Simulation summary

| formula | symmetry | case | method | remark | result |
|---|---|---|---|---|---|
| Li2CdGe | Fm-3m | structure optimized with r2SCAN | PBEsol + Boltzmann transport with a constant mean free path | the same calculation in r2SCAN missed its lab check; the lattice has imaginary phonons at 295 K in one or more functionals; the mean Hall coefficient's sign depends on the scattering that is assumed | ordinary low-field Hall coefficient RH at 295 K (negative for electrons) 1.03 ×10⁻¹⁰ m³/C |
| otherwise clean Si(001)-2×1, with one P atom in the nearest like top site that isn't bonded to the site | - | reaction SiH3* → SiH2* + H* (decomposition of an adsorbed fragment; the group's H moves to a surface Si atom that is three or more bonds from its site, and its Si atom bonds to a surface Si atom that is two bonds from its site) at the two atoms of one dimer (Si-SiH3 and Si-H), 2.36 nm² cell | transition-state theory on rev-vdW-DF2//r2SCAN+rVV10 | r2SCAN+rVV10 missed its lab check on barriers; a bare dimer is flat rather than buckled in some state; its electronic state is in doubt | base-10 logarithm of the barrier-crossing rate constant in s⁻¹ at 400 °C 4.0; base-10 logarithm of the barrier-crossing rate constant in s⁻¹ at 600 °C 5.9; base-10 logarithm of the barrier-crossing rate constant in s⁻¹ at 800 °C 7.2; base-10 logarithm of the barrier-crossing rate constant in s⁻¹ at 1000 °C 8.0 |
| HCl* → Cl* + H* on Cl-precovered Ru(0001) (7.9 Cl atoms/nm²) | - | supercell area of 1.02 nm² | RPBE//rev-vdW-DF2 | not checked against measurements | energy of reaction with all species adsorbed separately 0.37 eV |
| gas-phase dissociative electron attachment e⁻ + ZnMe(hfac) → ZnMe⁻ + hfac | - | hfac: hexafluoroacetylacetonato | r2SCAN-D4//ωB97X-D3(BJ) | not checked against measurements | reaction threshold energy from thermochemistry at 0 K 3.67 eV |
| (2×1)-reconstructed Si(100) carrying one F on every dimer atom | - | etch step (*Ge)2(*GeF)SiF → the surface without it + SiF2(g) (SiF2 leaving, with its neighbour's F; Ge in place of three of the site's Si neighbours), 1.18 nm² supercell | rev-vdW-DF2//r2SCAN+rVV10 | r2SCAN+rVV10 missed its lab check on desorption; for the first to leave a perfect terrace | E_rxn to the isolated products 2.30 eV |
| isolated neutral Cl–Re diatomic system | - | vs. Ecm, classical scattering on the repulsive part of V(r), lowest state found | scalar-relativistic PBE0 | not checked against measurements | momentum-transport cross section for collisions at 100 eV 4.10 Å²; momentum-transport cross section for collisions at 300 eV 2.57 Å²; momentum-transport cross section for collisions at 1000 eV 1.38 Å²; momentum-transport cross section for collisions at 3000 eV 0.712 Å² |
| an isolated pair of neutral H and W atoms | - | lowest electronic state found, the interaction energy over the bare nuclei's repulsion | scalar-relativistic r2SCAN | not checked against measurements | interatomic screening function at 0.07 Å separation 0.531; interatomic screening function at 0.1 Å separation 0.433; interatomic screening function at 0.125 Å separation 0.371; interatomic screening function at 0.15 Å separation 0.319; interatomic screening function at 0.2 Å separation 0.237; interatomic screening function at 0.25 Å separation 0.180 |
| 3C-SiC:Al (F-43m, 0.926% of Si sites, [Al] = 4.5×10²⁰ cm⁻³) | - | regularly spaced neutral dopants, constrained to the pristine r2SCAN cell, no SO coupling | LAK on r2SCAN geometries | not checked against measurements | doping-induced valence band edge shift (aligned at the host cores) 0.050 eV; Bloch spectral weight of the VB edge 91 %; aluminum character of the valence band edge 1.4 %; ΔE_CBM (doped minus undoped, host cores aligned) 0.024 eV; remaining spectral weight at the bottom of the conduction band 100 %; projection of the CBM state onto Al 0.4 % |
| single Ge adatom on bare Ge(100), with buckled dimers (p(2×2)) | - | - | transition-state theory on r2SCAN+rVV10 | this method missed its lab check on barriers; a lower route may have been missed; the prefactor is assumed, and may be tenfold off | hop frequency per pathway in the easiest direction at 25 °C 5200 s⁻¹; hop frequency per pathway in the easiest direction at 100 °C 430000 s⁻¹; hop frequency per pathway in the easiest direction at 250 °C 7.3e+07 s⁻¹; hop frequency per pathway in the easiest direction at 400 °C 1.3e+09 s⁻¹ |
| bond scission of adsorbed CH3C(O)NCH that gives CH3C(O)NC* and H* on rhodium (111) | - | - | harmonic transition-state theory on r2SCAN+rVV10//rev-vdW-DF2 | the same calculation in rev-vdW-DF2 missed its lab check on barriers; the saddle has no imaginary mode on a rigid slab; the slab's lower magnetic state isn't used | log10 of the forward rate coefficient in s⁻¹ at 200 °C 9.3; log10 of the forward rate coefficient in s⁻¹ at 300 °C 10.0; log10 of the forward rate coefficient in s⁻¹ at 400 °C 10.5; log10 of the reverse rate constant in s⁻¹ at 300 °C, per site at unit coverages 5.0 |
| amorphous SiO2 with 4.1 OH/nm² | - | reaction O-H* + HfCp2Me2 → O-Hf(C5H5)Me2* + CpH (HfCp2Me2 = bis(cyclopentadienyl)dimethylhafnium), surface cell area 1.45 nm² | r2SCAN+rVV10 | one patch of a glass that a learned potential made; the slab has a lower form | final-state (FS) bond length of the new Hf–O bond 1.95 Å |
| m-HfO2 | - | pair made of substitutional N on the O site and substitutional N on the O site, charge +2, spin 1, on the O site with 3 Hf at a mean 2.08 Å and the O site with 3 Hf at a mean 2.08 Å, about C1 symmetry, nucleus: Hf with 6 O at 2.06 to 2.22 Å and 1 N at 2.26 Å, 2.26 Å from the atom with the most spin | r2SCAN on HSE06 geometries | the isotropic part lacks core polarization | isotropic hyperfine coupling constant of ¹⁷⁷Hf 29.5 MHz; ¹⁷⁷Hf dipolar HFC A_dip (A∥ = A_iso + 2A_dip) 3.48 MHz |
| reaction Al(CH3CH(CH2)CH3)(EtCp)* → Al(EtCp)* + CH3CH(CH2)CH3* on Al/Co-terminated CoAl(110) | - | - | RPBE//rev-vdW-DF2 | this method puts whole depositions too far uphill; the program warned about an electronic state | energy of reaction with all species adsorbed separately -0.21 eV |
| rutile TiO2 with 6 Sn for Ti in 8 formula units | - | one quasi-random cell, stress-free, space group Imm2, the ideal rutile cell's axes a ≤ b | DFT-LDA | not checked against measurements | a 4.683 Å; length of lattice vector b 4.683 Å; c-axis length 3.129 Å; volume per f.u. 34.32 Å3 |
| H3PO4-assisted hydrolysis of the Si–O bond in Si(OH)3-OSn(OH)3 (tin silicate cluster model) in aqueous solution | - | 3 additional explicit H₂O, etchant at 1 mol L⁻¹, associative reaction path | PBE0-D3(BJ)/SMD//B3LYP-D4 | this method missed its lab check; includes the metal's uptake of water; the metal may hold too few waters; forms with a further bridge, which can be much lower, were left out | complexation free energy at 25 °C (reactant complex minus separated reactants) -36.0 kJ/mol; Gibbs free energy of the first transition state (Si-O bond formation) relative to the separated reactants at 25 °C 30.4 kJ/mol; ΔG of the first intermediate (adduct) vs. separated reactants at 25 °C 20.0 kJ/mol; relative free energy of the second transition structure (H transfer) at 25 °C, with the sum of the isolated reactants set to zero 20.4 kJ/mol; Gibbs free energy change from the separated reactants to the second intermediate, an adduct, at 25 °C 21.8 kJ/mol; free energy of adduct intermediate IM3 with respect to the isolated reactants at 25 °C 8.3 kJ/mol |
| N-doped m-ZrO2 (P21/c), 6.25% of anion sites substituted, with 3.12% compensating O vacancies | - | fully relaxed Zr32O58N4 supercell | r2SCAN+rVV10 | - | direction-averaged clamped-strain static permittivity 19.6; ε_min^S (static, smallest principal value) 17.2; intermediate principal value of the clamped static dielectric tensor 20.4; largest principal static εr at constant strain 21.3 |
| bare Mo(110) | - | tetrakis(dimethylamido)titanium adsorbed, 1.12 nm² cell | rev-vdW-DF2//r2SCAN+rVV10 | this method missed its lab check on desorption | molecular adsorption energy (negative if bound) -3.10 eV |
| NiAl | Pm-3m | Mg solute, Δμi ≤ 0 and vacancy E_f ≥ 0 as the only bounds on the rich limits, no limits from other compounds | r²SCAN | this method missed its lab check; this route is in doubt | activation energy for Ni-vacancy-mediated diffusion at equilibrium under Ni-rich conditions, referenced to the most stable site 6.23 eV; equilibrium Ea for Al-vacancy-assisted diffusion from the ground-state site, Ni-rich 3.00 eV; equilibrium Ea for Ni-vacancy-assisted diffusion from the ground-state site, Al-rich 3.06 eV; activation energy for Al-vacancy-mediated diffusion at equilibrium under Al-rich conditions, referenced to the most stable site 4.05 eV |
| unsupported 8-cation-layer (101) slab cleaved from ferroelectric o-Hf0.5Zr0.5O2 (Pca21) | - | polar axis c, Hf and Zr in alternate planes, at -3% biaxial strain, bare, faces named by its polarization as cut | r2SCAN+rVV10 | not checked against measurements; the film left that phase as it relaxed, and what it became depends on the search | mean bond length of oxygen with 2 cation neighbours on the negatively polarised face 1.98 Å; average Bader charge of O bonded to 2 cations at the negative polar face -1.23 e; mean bond length of oxygen with 3 cation neighbours on the negatively polarised face 2.09 Å; average Bader charge of O bonded to 3 cations at the negative polar face -1.30 e |
| C | Fd-3m | B on C's site, in the growth that favours it most, with chemical potentials relative to the elements of -0.19 eV for B and 0.12 eV for C | r2SCAN with HSE06 band edges | not checked against measurements | formation energy at the VBM for charge state 0 2.02 eV; formation energy at the VBM for charge state -1 2.30 eV; midgap formation energy -0.35 eV |
| the reactant complex of the gas-phase insertion RhCl3 + SiCl2 → Rh(SiCl3)Cl2 | - | singlet | PBE0-D3(BJ)//ωB97X-D3(BJ) | not checked against measurements; a ground state's spin is unsure | enthalpy relative to the separated reactants at 298 K -133.7 kJ/mol |
| CNH(ads) on the mixed Ni–Si termination of NiSi(010) (unit cell edges b < a < c) | - | - | RPBE//rev-vdW-DF2 | the same calculation in rev-vdW-DF2 missed its lab check | formation energy E_f with respect to gaseous CH4, NH3 and H2 2.39 eV |
| amorphous oxide of In and Ga in the atomic ratio 2:1 | - | O atom (bonded to 3 In and 1 Ga; 2.61 Å from the defect) at interstitial H (charge -1; as H on metal; nearest metals In at 1.9 Å, In at 1.9 Å, Ga at 2.5 Å, Ga at 2.6 Å and In at 3.2 Å) | r²SCAN | not checked against measurements; a learned potential made the glass; usually not the lowest form at this charge; includes a lasting rearrangement of the glass; without the cell's charged background, about 0.2 eV higher per unit of positive charge; with the core hole its sign may differ | initial-state contribution to the O 1s binding energy shift from the average over O atoms in the defect-free film -0.35 eV; initial-state O 1s core-level shift (CLS) from the same atom's binding energy in the pristine structure -0.20 eV |
| Cu-for-Sc substitution at the Σ11 (113) symmetric [1-10] tilt GB in Al3Sc (L1_2) | - | Γ = 1/1.11 atoms/nm² | GGA-PBEsol | not checked against measurements | segregation energy at the most stable site, relative to a substitutional site in bulk Al3Sc (negative = favorable segregation) -1.00 eV |
| beta-Ga2O3 | C2/m | pair made of substitutional Cl on the O site and substitutional Li on the Ga site, lowest-energy configuration for each charge state | HSE | the supercell may bias an open shell's anisotropy; not checked against measurements | (+1/0) charge transition level above the VBM at -1.5% hydrostatic volume change 1.015 eV; (+1/0) charge transition level above the VBM at +1.5% hydrostatic volume change 1.071 eV; ε(+1/0) − E_VBM at -2% biaxial (001) strain 0.933 eV; ε(+1/0) − E_VBM at +2% biaxial (001) strain 1.075 eV; (+1/0) charge transition level above the VBM at -1% strain under uniaxial stress along [100] 1.005 eV; (+1/0) charge transition level above the VBM at +1% strain under uniaxial stress along [100] 1.081 eV |
| 2H-MoS2 | P6_3/mmc | pair made of substitutional P on the S site and H at an interstitial site, 2H polytype, at the measured lattice, charge 0, C3v symmetry, local vibrational mode: the highest of 2, mainly a stretch of P-H | RPBE | - | harmonic vibrational frequency 2419 cm⁻¹ |
| transition state of the gas-phase protolysis Ni(CH2CHCH2)Cp + HI → NiCpI + CH3CHCH2 | - | singlet reaction channel | ωB97X-D3(BJ) | - | length of the developing hydrogen–carbon bond 1.40 Å; forming-bond H-C Mayer BO 0.39 |
| an O vacancy in amorphous In-Ga-Zn oxide (In:Ga:Zn = 2:1:1) | - | mean over 4 sites with 1 In + 1 Ga + 1 Zn around the O site | HSE | a learned potential made the glass; not checked against measurements; the RPA puts such levels lower in energy; some of its traps are shallow in r2SCAN, and may ionise in a larger cell | (2+/0) charge transition level below the CBM -0.11 eV; EC − ε(+2/0) after any downhill hop in each charge state -0.32 eV; +2/0 charge transition level below the conduction-band edge, without any site change between charge states 0.16 eV |
| TaI4(ads) → TaI3(ads) + I(ads) on Al-terminated Al3Ta(110) | - | - | harmonic transition-state theory on r2SCAN+rVV10//rev-vdW-DF2 | the same calculation in rev-vdW-DF2 missed its lab check on barriers | log10 of the forward rate coefficient in s⁻¹ at 200 °C 11.2; log10 of the forward rate coefficient in s⁻¹ at 300 °C 11.4; log10 of the forward rate coefficient in s⁻¹ at 400 °C 11.6; log10 of the reverse rate constant in s⁻¹ at 300 °C, per site at unit coverages 7.5 |
| an O vacancy near the interface of amorphous Al2O3 on amorphous InGaZn4O7 | - | 6.7 Å into the amorphous InGaZn4O7 from interface 2, total charge +1, reaction: H in the O vacancy → the vacancy + H on a nearby anion | r²SCAN | one path at one site in one model; the products have a lower arrangement; not checked against measurements | Ea,rev 1.56 eV; energy difference between final and initial states, E_f − Ei -0.22 eV |
| amorphous oxide of In and Ga in the atomic ratio 1:1 | - | In atom (bonded to 6 O at 2.13 to 2.42 Å), sample 3, generated by quenching, no defect introduced | r²SCAN | such values missed their lab check, which had only other elements; a learned potential made the glass | C_Q (e²qQ/h) of ¹¹⁵In 149 MHz; ηQ 0.89 |
| SiH3OCH(CH3)2 on Si-terminated C54-TiSi2(111) | - | - | rev-vdW-DF2 | this method missed its lab check | adsorption energy, with more negative values meaning stronger binding -0.71 eV; formation energy relative to CH4(g), H2O(g), SiH4(g) and H2(g) 0.73 eV |